solid Co(iPr-amd)2, ordered representation of a disordered molecular crystal, in space group C2/c, primitive cell containing 2 formula units by r2SCAN+rVV10//rev-vdW-DF2 (remark: the same calculation in rev-vdW-DF2 missed its lab check on differences between like compounds; melting and decomposition are ignored) -> decimal logarithm of the saturated vapour pressure in Pa at 25 °C -1.9, decimal logarithm of the saturated vapour pressure in Pa at 75 °C 1.2, decimal logarithm of the saturated vapour pressure in Pa at 125 °C 3.5, equilibrium sublimation temperature at p = 1 Torr 366 K
solid Ga(C2H6Se)Cl3 (C2H6Se has SMILES C[Se]C), molecular crystal, space group Pbcm, 4 formula units per primitive cell by r2SCAN+rVV10//rev-vdW-DF2 (remark: the same calculation in rev-vdW-DF2 missed its lab check on differences between like compounds; melting and decomposition are ignored) -> decimal logarithm of the saturated vapour pressure in Pa at 25 °C -1.7, decimal logarithm of the saturated vapour pressure in Pa at 50 °C -0.4, decimal logarithm of the saturated vapour pressure in Pa at 100 °C 1.8, decimal logarithm of the saturated vapour pressure in Pa at 150 °C 3.4, equilibrium sublimation temperature at p = 1 Torr 383 K
solid Mo2Cl10, molecular crystal, space group C2/m, 3 formula units per primitive cell by PBE0-D4//rev-vdW-DF2 (remark: the same calculation in rev-vdW-DF2 missed its lab check on differences between like compounds; melting and decomposition are ignored; the crystal's vibrations may need more k-points; the crystal's electronic state is unsure) -> decimal logarithm of the saturated vapour pressure in Pa at 25 °C 1.1, decimal logarithm of the saturated vapour pressure in Pa at 50 °C 2.1, decimal logarithm of the saturated vapour pressure in Pa at 100 °C 3.9, decimal logarithm of the saturated vapour pressure in Pa at 150 °C 5.2, equilibrium sublimation temperature at p = 1 Torr 323 K
solid Ni(C7H14NS2)2 (C7H14NS2 has SMILES CCCN(CCC)C(=S)[S-]), ordered representation of a disordered molecular crystal, in space group P-1, primitive cell containing 2 formula units by r2SCAN+rVV10//rev-vdW-DF2 (remark: the same calculation in rev-vdW-DF2 missed its lab check on differences between like compounds; melting and decomposition are ignored; a very soft mode may overstate the entropy and pressure) -> decimal logarithm of the saturated vapour pressure in Pa at 25 °C -11.9, decimal logarithm of the saturated vapour pressure in Pa at 200 °C -0.1, decimal logarithm of the saturated vapour pressure in Pa at 250 °C 1.8, decimal logarithm of the saturated vapour pressure in Pa at 300 °C 3.4, equilibrium sublimation temperature at p = 1 Torr 533 K
solid Rh4F20, molecular crystal, space group P21/c, 2 formula units per primitive cell by PBE0-D4//rev-vdW-DF2 (remark: the same calculation in rev-vdW-DF2 missed its lab check on differences between like compounds; melting and decomposition are ignored; the crystal's vibrations may need more k-points; a free molecule has an imaginary mode; a free molecule's electronic state is unsure) -> decimal logarithm of the saturated vapour pressure in Pa at 25 °C 0.4, decimal logarithm of the saturated vapour pressure in Pa at 50 °C 1.8, decimal logarithm of the saturated vapour pressure in Pa at 100 °C 3.9, decimal logarithm of the saturated vapour pressure in Pa at 150 °C 5.6, equilibrium sublimation temperature at p = 1 Torr 330 K
solid Ga2(C2H4S2)2(Me)2 (C2H4S2 has SMILES [S-]CC[S-]), crystalline molecular solid, P-1 symmetry, primitive-cell Z = 1 by r2SCAN+rVV10//rev-vdW-DF2 (remark: the same calculation in rev-vdW-DF2 missed its lab check on differences between like compounds; melting and decomposition are ignored; a free molecule has an imaginary mode) -> decimal logarithm of the saturated vapour pressure in Pa at 25 °C -6.3, decimal logarithm of the saturated vapour pressure in Pa at 125 °C -0.5, decimal logarithm of the saturated vapour pressure in Pa at 175 °C 1.4, decimal logarithm of the saturated vapour pressure in Pa at 225 °C 2.9, equilibrium sublimation temperature at p = 1 Torr 471 K
solid Ga(dmap)2Cl, crystal of discrete molecules packed in P-1, 2 f.u. in the primitive cell by PBE0-D4//rev-vdW-DF2 (remark: the same calculation in rev-vdW-DF2 missed its lab check on differences between like compounds; melting and decomposition are ignored; this method overstates metal-organics' vapor pressures, on average over tenfold) -> decimal logarithm of the saturated vapour pressure in Pa at 25 °C -0.6, decimal logarithm of the saturated vapour pressure in Pa at 75 °C 1.9, decimal logarithm of the saturated vapour pressure in Pa at 125 °C 3.7, decimal logarithm of the saturated vapour pressure in Pa at 175 °C 5.1, equilibrium sublimation temperature at p = 1 Torr 355 K
solid Pb(Me)4, molecular crystal, space group Pa-3, 8 formula units per primitive cell by r2SCAN-D4//rev-vdW-DF2 (remark: the same calculation in rev-vdW-DF2 missed its lab check on differences between like compounds; melting and decomposition are ignored; this method overstates metal-organics' vapor pressures, on average over tenfold; the crystal has an imaginary mode) -> decimal logarithm of the saturated vapour pressure in Pa at -125 °C -2.0, decimal logarithm of the saturated vapour pressure in Pa at -75 °C 2.2, decimal logarithm of the saturated vapour pressure in Pa at -25 °C 4.7, decimal logarithm of the saturated vapour pressure in Pa at 25 °C 6.3, equilibrium sublimation temperature at p = 1 Torr 197 K
Ir<sub>4</sub>F<sub>20</sub>(s), molecular solid, P21/c, 2 f.u. per primitive cell, assumed isostructural with the rhodium analogue by r2SCAN+rVV10//rev-vdW-DF2 (remark: the same calculation in rev-vdW-DF2 missed its lab check on differences between like compounds; melting and decomposition are ignored; the crystal's vibrations may need more k-points) -> decimal logarithm of the saturated vapour pressure in Pa at 25 °C -8.9, decimal logarithm of the saturated vapour pressure in Pa at 50 °C -6.8, decimal logarithm of the saturated vapour pressure in Pa at 100 °C -3.4, decimal logarithm of the saturated vapour pressure in Pa at 150 °C -0.8, equilibrium sublimation temperature at p = 1 Torr 501 K
solid W(C3H5N)(MeCN)Cl4 (C3H5N has SMILES C=CC[N-2]), molecular crystal, space group P21, 2 formula units per primitive cell, an ordered model of a disordered crystal by rev-vdW-DF2 (remark: this method missed its lab check on differences between like compounds; melting and decomposition are ignored; this method overstates metal-organics' vapor pressures, on average over tenfold; a free molecule has an imaginary mode; this functional's sublimation energies depend on the pseudopotentials) -> decimal logarithm of the saturated vapour pressure in Pa at 25 °C -5.6, decimal logarithm of the saturated vapour pressure in Pa at 125 °C 0.3, decimal logarithm of the saturated vapour pressure in Pa at 175 °C 2.2, decimal logarithm of the saturated vapour pressure in Pa at 225 °C 3.7, equilibrium sublimation temperature at p = 1 Torr 446 K
solid Al2Br6, molecular crystal, space group P21/c, 2 formula units per primitive cell by rev-vdW-DF2 (remark: this method missed its lab check on differences between like compounds; melting and decomposition are ignored; a very soft mode may overstate the entropy and pressure; this functional's sublimation energies depend on the pseudopotentials) -> decimal logarithm of the saturated vapour pressure in Pa at 25 °C -0.7, decimal logarithm of the saturated vapour pressure in Pa at 50 °C 0.5, decimal logarithm of the saturated vapour pressure in Pa at 100 °C 2.5, decimal logarithm of the saturated vapour pressure in Pa at 150 °C 4.0, equilibrium sublimation temperature at p = 1 Torr 363 K
solid Ti2(OiPr)4Cl4, molecular crystal, space group P21/c, 2 formula units per primitive cell by PBE0-D4//rev-vdW-DF2 (remark: the same calculation in rev-vdW-DF2 missed its lab check on differences between like compounds; melting and decomposition are ignored; this method overstates metal-organics' vapor pressures, on average over tenfold; a very soft mode may overstate the entropy and pressure) -> decimal logarithm of the saturated vapour pressure in Pa at -25 °C 1.5, decimal logarithm of the saturated vapour pressure in Pa at 25 °C 4.5, decimal logarithm of the saturated vapour pressure in Pa at 75 °C 6.7, equilibrium sublimation temperature at p = 1 Torr 258 K
Al<sub>2</sub>(NiPr<sub>2</sub>)<sub>2</sub>H<sub>4</sub>(s), crystal of discrete molecules packed in C2/c, 2 f.u. in the primitive cell by PBE0-D4//rev-vdW-DF2 (remark: the same calculation in rev-vdW-DF2 missed its lab check on differences between like compounds; melting and decomposition are ignored; this method overstates metal-organics' vapor pressures, on average over tenfold; a very soft mode may overstate the entropy and pressure) -> decimal logarithm of the saturated vapour pressure in Pa at 25 °C -0.9, decimal logarithm of the saturated vapour pressure in Pa at 125 °C 3.4, decimal logarithm of the saturated vapour pressure in Pa at 175 °C 4.9, decimal logarithm of the saturated vapour pressure in Pa at 225 °C 6.0, equilibrium sublimation temperature at p = 1 Torr 361 K
solid Ce(C5HMe4)3 (C5HMe4 has SMILES Cc1c(C)c(C)[cH-]c1C), crystal of discrete molecules packed in R-3, 2 f.u. in the primitive cell by r2SCAN+rVV10//rev-vdW-DF2 (remark: the same calculation in rev-vdW-DF2 missed its lab check on differences between like compounds; melting and decomposition are ignored) -> decimal logarithm of the saturated vapour pressure in Pa at 25 °C -10.0, decimal logarithm of the saturated vapour pressure in Pa at 200 °C 0.1, decimal logarithm of the saturated vapour pressure in Pa at 250 °C 1.7, decimal logarithm of the saturated vapour pressure in Pa at 300 °C 3.0, equilibrium sublimation temperature at p = 1 Torr 538 K
solid Ni(C6H14NO)2 (C6H14NO has SMILES CN(C)C(C)(C)C[O-]), Pbca molecular crystal, 4 f.u. per primitive cell by r2SCAN-D4//rev-vdW-DF2 (remark: the same calculation in rev-vdW-DF2 missed its lab check on differences between like compounds; melting and decomposition are ignored; this method overstates metal-organics' vapor pressures, on average over tenfold) -> decimal logarithm of the saturated vapour pressure in Pa at 25 °C -3.5, decimal logarithm of the saturated vapour pressure in Pa at 125 °C 1.5, decimal logarithm of the saturated vapour pressure in Pa at 175 °C 3.1, decimal logarithm of the saturated vapour pressure in Pa at 225 °C 4.5, equilibrium sublimation temperature at p = 1 Torr 416 K
solid Dy(iPr-guan)3, crystal of discrete molecules packed in P-1, 2 f.u. in the primitive cell by rev-vdW-DF2 (remark: this method missed its lab check on differences between like compounds; melting and decomposition are ignored; this method overstates metal-organics' vapor pressures, on average over tenfold; this functional's sublimation energies depend on the pseudopotentials) -> decimal logarithm of the saturated vapour pressure in Pa at 25 °C -7.3, decimal logarithm of the saturated vapour pressure in Pa at 150 °C 0.3, decimal logarithm of the saturated vapour pressure in Pa at 200 °C 2.2, decimal logarithm of the saturated vapour pressure in Pa at 250 °C 3.7, equilibrium sublimation temperature at p = 1 Torr 471 K
solid Fe(CO)5, molecular crystal, space group C2/c, 2 formula units per primitive cell by rev-vdW-DF2 (remark: this method missed its lab check on differences between like compounds; melting and decomposition are ignored; this method overstates metal-organics' vapor pressures, on average over tenfold; this functional's sublimation energies depend on the pseudopotentials) -> decimal logarithm of the saturated vapour pressure in Pa at -100 °C -1.0, decimal logarithm of the saturated vapour pressure in Pa at -50 °C 2.5, decimal logarithm of the saturated vapour pressure in Pa at 0 °C 4.7, decimal logarithm of the saturated vapour pressure in Pa at 25 °C 5.5, equilibrium sublimation temperature at p = 1 Torr 216 K
solid Ni(C4H11NO)(acac)2 (C4H11NO has SMILES CN(C)CCO), crystal of discrete molecules packed in P-1, 2 f.u. in the primitive cell by r2SCAN-D4//rev-vdW-DF2 (remark: the same calculation in rev-vdW-DF2 missed its lab check on differences between like compounds; melting and decomposition are ignored; this method overstates metal-organics' vapor pressures, on average over tenfold) -> decimal logarithm of the saturated vapour pressure in Pa at 25 °C -5.2, decimal logarithm of the saturated vapour pressure in Pa at 125 °C 1.0, decimal logarithm of the saturated vapour pressure in Pa at 175 °C 3.0, decimal logarithm of the saturated vapour pressure in Pa at 225 °C 4.6, equilibrium sublimation temperature at p = 1 Torr 425 K
solid Sn(C10H18P2) (C10H18P2 has SMILES CC(C)(C)C1=PC(C(C)(C)C)=P1), crystal of discrete molecules packed in C2/c, 2 f.u. in the primitive cell by PBE0-D4//rev-vdW-DF2 (remark: the same calculation in rev-vdW-DF2 missed its lab check on differences between like compounds; melting and decomposition are ignored; this method overstates metal-organics' vapor pressures, on average over tenfold) -> decimal logarithm of the saturated vapour pressure in Pa at 25 °C -1.5, decimal logarithm of the saturated vapour pressure in Pa at 75 °C 1.0, decimal logarithm of the saturated vapour pressure in Pa at 125 °C 2.8, decimal logarithm of the saturated vapour pressure in Pa at 175 °C 4.2, equilibrium sublimation temperature at p = 1 Torr 378 K
solid C3H6F5NOSi (SMILES C[N+]1(C)O[Si-]1(F)(F)C(F)(F)F), molecular crystal in the Pnma structure, primitive cell containing 4 formula units by PBE0-D4//rev-vdW-DF2 (remark: the same calculation in rev-vdW-DF2 missed its lab check on differences between like compounds; melting and decomposition are ignored; the molecule's bonding changes as it leaves the crystal) -> decimal logarithm of the saturated vapour pressure in Pa at -50 °C 0.4, decimal logarithm of the saturated vapour pressure in Pa at 0 °C 3.0, decimal logarithm of the saturated vapour pressure in Pa at 25 °C 4.0, decimal logarithm of the saturated vapour pressure in Pa at 50 °C 4.8, equilibrium sublimation temperature at p = 1 Torr 254 K
solid V(acac)2O, crystal of discrete molecules packed in P-1, 2 f.u. in the primitive cell by PBE0-D4//rev-vdW-DF2 (remark: the same calculation in rev-vdW-DF2 missed its lab check on differences between like compounds; melting and decomposition are ignored; this method overstates metal-organics' vapor pressures, on average over tenfold) -> decimal logarithm of the saturated vapour pressure in Pa at 25 °C -4.2, decimal logarithm of the saturated vapour pressure in Pa at 125 °C 1.3, decimal logarithm of the saturated vapour pressure in Pa at 175 °C 3.2, decimal logarithm of the saturated vapour pressure in Pa at 225 °C 4.6, equilibrium sublimation temperature at p = 1 Torr 418 K
solid Zn4(dmae)4(Me)4, molecular crystal, space group P42/n, 2 formula units per primitive cell by PBE0-D4//rev-vdW-DF2 (remark: the same calculation in rev-vdW-DF2 missed its lab check on differences between like compounds; melting and decomposition are ignored; this method overstates metal-organics' vapor pressures, on average over tenfold) -> decimal logarithm of the saturated vapour pressure in Pa at 25 °C -5.1, decimal logarithm of the saturated vapour pressure in Pa at 150 °C 1.5, decimal logarithm of the saturated vapour pressure in Pa at 200 °C 3.2, decimal logarithm of the saturated vapour pressure in Pa at 250 °C 4.5, equilibrium sublimation temperature at p = 1 Torr 440 K
solid-phase Rh(acac)3 (acac = acetylacetonate), molecular solid, P21/c, 4 f.u. per primitive cell, assumed isostructural with the chromium analogue by rev-vdW-DF2 (remark: this method missed its lab check on differences between like compounds; melting and decomposition are ignored; this method overstates metal-organics' vapor pressures, on average over tenfold; this functional's sublimation energies depend on the pseudopotentials) -> decimal logarithm of the saturated vapour pressure in Pa at 25 °C -5.4, decimal logarithm of the saturated vapour pressure in Pa at 100 °C -0.5, decimal logarithm of the saturated vapour pressure in Pa at 150 °C 1.8, decimal logarithm of the saturated vapour pressure in Pa at 200 °C 3.5, equilibrium sublimation temperature at p = 1 Torr 432 K
solid Mg2(dmamp)2(acac)2, crystalline molecular solid, P-1 symmetry, primitive-cell Z = 1 by r2SCAN-D4//rev-vdW-DF2 (remark: the same calculation in rev-vdW-DF2 missed its lab check on differences between like compounds; melting and decomposition are ignored; this method overstates metal-organics' vapor pressures, on average over tenfold) -> decimal logarithm of the saturated vapour pressure in Pa at 25 °C -2.6, decimal logarithm of the saturated vapour pressure in Pa at 100 °C 1.9, decimal logarithm of the saturated vapour pressure in Pa at 150 °C 4.0, decimal logarithm of the saturated vapour pressure in Pa at 200 °C 5.6, equilibrium sublimation temperature at p = 1 Torr 378 K
BiBr<sub>3</sub>(s), crystal of discrete molecules packed in P21/c, 4 f.u. in the primitive cell by PBE0-D4//rev-vdW-DF2 (remark: the same calculation in rev-vdW-DF2 missed its lab check on differences between like compounds; melting and decomposition are ignored; the crystal's bond lengths may be wrong, to judge by measurements; the molecule's bonding changes as it leaves the crystal) -> decimal logarithm of the saturated vapour pressure in Pa at 25 °C -7.9, decimal logarithm of the saturated vapour pressure in Pa at 200 °C 0.5, decimal logarithm of the saturated vapour pressure in Pa at 250 °C 1.8, decimal logarithm of the saturated vapour pressure in Pa at 300 °C 3.0, equilibrium sublimation temperature at p = 1 Torr 535 K
solid Ti2(C6H18N4Si)2(NMe2)4 (C6H18N4Si has SMILES CN(C)[Si]([N-2])(N(C)C)N(C)C), crystalline molecular solid, P-1 symmetry, primitive-cell Z = 1 by rev-vdW-DF2 (remark: this method missed its lab check on differences between like compounds; melting and decomposition are ignored; this method overstates metal-organics' vapor pressures, on average over tenfold; this functional's sublimation energies depend on the pseudopotentials) -> decimal logarithm of the saturated vapour pressure in Pa at 25 °C -8.3, decimal logarithm of the saturated vapour pressure in Pa at 150 °C 0.0, decimal logarithm of the saturated vapour pressure in Pa at 200 °C 2.1, decimal logarithm of the saturated vapour pressure in Pa at 250 °C 3.8, equilibrium sublimation temperature at p = 1 Torr 473 K
solid Cu(thd)2, crystal of discrete molecules packed in P21/c, 2 f.u. in the primitive cell by r2SCAN+rVV10//rev-vdW-DF2 (remark: the same calculation in rev-vdW-DF2 missed its lab check on differences between like compounds; melting and decomposition are ignored; a very soft mode may overstate the entropy and pressure) -> decimal logarithm of the saturated vapour pressure in Pa at 25 °C -7.1, decimal logarithm of the saturated vapour pressure in Pa at 125 °C -0.5, decimal logarithm of the saturated vapour pressure in Pa at 175 °C 1.7, decimal logarithm of the saturated vapour pressure in Pa at 225 °C 3.4, equilibrium sublimation temperature at p = 1 Torr 460 K
solid Zr(C4H9Se)2(C5H5)2 (C4H9Se has SMILES CC(C)(C)[Se-]), molecular lattice, space group P41212, primitive-cell Z = 4 by rev-vdW-DF2 (remark: this method missed its lab check on differences between like compounds; melting and decomposition are ignored; this method overstates metal-organics' vapor pressures, on average over tenfold; this functional's sublimation energies depend on the pseudopotentials) -> decimal logarithm of the saturated vapour pressure in Pa at 25 °C -6.4, decimal logarithm of the saturated vapour pressure in Pa at 150 °C 0.6, decimal logarithm of the saturated vapour pressure in Pa at 200 °C 2.4, decimal logarithm of the saturated vapour pressure in Pa at 250 °C 3.8, equilibrium sublimation temperature at p = 1 Torr 465 K
solid Zn(tmeda)(C8H4F3O2S)2 (C8H4F3O2S has SMILES O=C(C=C([O-])C(F)(F)F)c1cccs1), crystal of discrete molecules packed in P21/c, 4 f.u. in the primitive cell by rev-vdW-DF2 (remark: this method missed its lab check on differences between like compounds; melting and decomposition are ignored; this method overstates metal-organics' vapor pressures, on average over tenfold; a very soft mode may overstate the entropy and pressure; this functional's sublimation energies depend on the pseudopotentials) -> decimal logarithm of the saturated vapour pressure in Pa at 25 °C -7.2, decimal logarithm of the saturated vapour pressure in Pa at 150 °C 0.6, decimal logarithm of the saturated vapour pressure in Pa at 200 °C 2.5, decimal logarithm of the saturated vapour pressure in Pa at 250 °C 4.1, equilibrium sublimation temperature at p = 1 Torr 462 K
solid Zn2(C10H24N3O)2(Et)2 (C10H24N3O has SMILES CN(C)CC([O-])(CN(C)C)CN(C)C), crystalline molecular solid, P-1 symmetry, primitive-cell Z = 1 by r2SCAN-D4//rev-vdW-DF2 (remark: the same calculation in rev-vdW-DF2 missed its lab check on differences between like compounds; melting and decomposition are ignored; this method overstates metal-organics' vapor pressures, on average over tenfold) -> decimal logarithm of the saturated vapour pressure in Pa at 25 °C -4.3, decimal logarithm of the saturated vapour pressure in Pa at 100 °C 0.2, decimal logarithm of the saturated vapour pressure in Pa at 150 °C 2.3, decimal logarithm of the saturated vapour pressure in Pa at 200 °C 4.0, equilibrium sublimation temperature at p = 1 Torr 419 K
solid HgCl2, molecular crystal, space group Pnma, 4 formula units per primitive cell by rev-vdW-DF2 (remark: this method missed its lab check on differences between like compounds; melting and decomposition are ignored; this functional's sublimation energies depend on the pseudopotentials) -> decimal logarithm of the saturated vapour pressure in Pa at 25 °C -0.2, decimal logarithm of the saturated vapour pressure in Pa at 50 °C 0.8, decimal logarithm of the saturated vapour pressure in Pa at 100 °C 2.4, decimal logarithm of the saturated vapour pressure in Pa at 150 °C 3.6, equilibrium sublimation temperature at p = 1 Torr 364 K
solid In(iPr-guan)3, crystal of discrete molecules packed in P-1, 2 f.u. in the primitive cell by rev-vdW-DF2 (remark: this method missed its lab check on differences between like compounds; melting and decomposition are ignored; this method overstates metal-organics' vapor pressures, on average over tenfold; this functional's sublimation energies depend on the pseudopotentials) -> decimal logarithm of the saturated vapour pressure in Pa at 25 °C -7.6, decimal logarithm of the saturated vapour pressure in Pa at 150 °C 0.0, decimal logarithm of the saturated vapour pressure in Pa at 200 °C 1.9, decimal logarithm of the saturated vapour pressure in Pa at 250 °C 3.4, equilibrium sublimation temperature at p = 1 Torr 480 K